{"formula": "K2NiF4-type Ca2SiO4", "sg": "I4/mmm", "case": "Li on Ca's site", "xc": "r2SCAN with HSE06 band edges", "remark": "further charges may be stable", "emission width at 300 K (electron capture at charge 0) [eV]": 0.72}